Computed values

With HSE06, we obtain for monoclinic Y₂AlNbO₇ (Cm) a calculated band gap of 5.72 eV.